DFT results

compound & system & functional & remark & energy of the oxygen vacancy filling reaction with half a molecule of F$_{2}$ (defect charge 0 unfilled and +1 filled, Fermi level at the conduction band minimum, negative if favoured) [eV] \\
\hline
F_O in amorphous In-Zn oxide (In:Zn = 1:3) & at an O site originally bonded to Zn at 1.95 Å, Zn at 2.00 Å, Zn at 2.03 Å, In at 2.05 Å & DD-PBE0 & a learned potential made the glass; not checked against measurements; one site in one model; includes a lasting rearrangement of the glass & -3.98 \\